We ran PBE0 on ZrO(OH)2 (P21/c) and found that its calculated band gap is 6.85 eV.